Calculations on dissociative electron attachment to gas-phase PbH3 yielding PbH2⁻ + H with CCSD(T)//ωB97X-D3(BJ) (remark: not checked against measurements) yield a reaction threshold energy from thermochemistry at 0 K of 0.28 eV.
Calculations on dissociative electron attachment to gas-phase RuFCl yielding RuCl⁻ + F with CCSD(T)//ωB97X-D3(BJ) (remark: not checked against measurements) yield a reaction threshold energy from thermochemistry at 0 K of 3.42 eV.
Calculations on the gas-phase dissociative electron attachment e⁻ + Ti(OiPr)4 → Ti(OiPr)3 + OiPr⁻ with B2GP-PLYP-D3(BJ)//ωB97X-D3(BJ) (remark: not checked against measurements) yield a reaction threshold energy from thermochemistry at 0 K of 2.58 eV.
With PBE0-D3(BJ)//ωB97X-D3(BJ), we obtain for the gas-phase dissociative electron attachment e⁻ + Si(nPr)Cl2 → Si(nPr)Cl⁻ + Cl (remark: not checked against measurements) a reaction threshold energy from thermochemistry at 0 K of 2.54 eV.
With ωB97M-V//ωB97X-D3(BJ), we obtain for the gas-phase dissociative ionization e⁻ + Hnacnac → CH3NC(CH3)CHC(CH3)NH⁺ (rearranged) + CH3 + 2 e⁻ (parent molecule: N,N'-dimethyl-2,4-pentanediimine (enamine)) a reaction threshold energy from thermochemistry at 0 K of 7.79 eV.
With r²SCAN-D4//ωB97X-D3(BJ), we obtain for the SeCl⁻ + NH2 channel of dissociative attachment to SeCl(NH2) in the gas phase (remark: not checked against measurements) a reaction threshold energy from thermochemistry at 0 K of 0.16 eV.
Calculations on the ion-pair process e⁻ + Ru(CO)3(PH3) → [Ru(CO)2(PH3)]⁻ + [CO]⁺ + e⁻ (gas phase) with ωB97M-V//ωB97X-D3(BJ) (remark: not checked against measurements) yield a reaction threshold energy from thermochemistry at 0 K of 14.80 eV.
Calculations on the gas-phase dissociative electron attachment e⁻ + MoF(NH2) → Mo(NH2) + F⁻ with r²SCAN-D4//ωB97X-D3(BJ) (remark: not checked against measurements; a structure keeps a stray imaginary mode) yield a reaction threshold energy from thermochemistry at 0 K of 2.31 eV.
With PBE0-D3(BJ)//ωB97X-D3(BJ), we obtain for dissociative electron attachment to gas-phase GaH2Br yielding GaH2⁻ + Br (remark: not checked against measurements) a reaction threshold energy from thermochemistry at 0 K of 2.83 eV.
With ωB97M-V//ωB97X-D3(BJ), we obtain for the gas-phase dissociative electron attachment e⁻ + SeHEt → SeH + C2H5⁻ (remark: not checked against measurements) a reaction threshold energy from thermochemistry at 0 K of 2.82 eV.
With PBE0-D3(BJ)//ωB97X-D3(BJ), we obtain for the gas-phase dissociative electron attachment e⁻ + TiCl4(SMe2) → TiCl3(SMe2)⁻ + Cl (remark: not checked against measurements) a reaction threshold energy from thermochemistry at 0 K of 1.62 eV.
Calculations on the gas-phase dissociative ionization e⁻ + Ga(MeCp)Me2 → GaMe2⁺ + MeCp + 2 e⁻ with B2GP-PLYP-D3(BJ)//ωB97X-D3(BJ) (remark: not checked against measurements) yield a reaction threshold energy from thermochemistry at 0 K of 8.88 eV.
With B2GP-PLYP-D3(BJ)//ωB97X-D3(BJ), we obtain for the gas-phase dissociative electron attachment e⁻ + cyclopentanone → C5H7O⁻ (SMILES O=C1[CH]CCC1) + H (remark: not checked against measurements) a reaction threshold energy from thermochemistry at 0 K of 2.26 eV.
With ωB97M-V//ωB97X-D3(BJ), we obtain for the gas-phase dissociative ionization e⁻ + Ir(thd)(CO)2 → Ir(CO)2 + thd⁺ (rearranged) + 2 e⁻ (thd: 2,2,6,6-tetramethyl-3,5-heptanedionato) (remark: not checked against measurements) a reaction threshold energy from thermochemistry at 0 K of 10.53 eV.
Calculations on dissociative electron attachment to gas-phase VO(NH2)2 yielding O⁻ and V(NH2)2 with CCSD(T)//ωB97X-D3(BJ) (remark: not checked against measurements; some of this molecule's thresholds have a large triples correction) yield a reaction threshold energy from thermochemistry at 0 K of 5.60 eV.
With ωB97M-V//ωB97X-D3(BJ), we obtain for dissociative electron attachment to gas-phase MoSCl yielding MoCl⁻ + S (remark: not checked against measurements; a ground state's spin is unsure) a reaction threshold energy from thermochemistry at 0 K of 3.13 eV.